First-principles data

At the rVV10 level, W3SeS (Cmcm) shows a DOS within ~0.4 eV of EF of 0.781 states/eV per atom.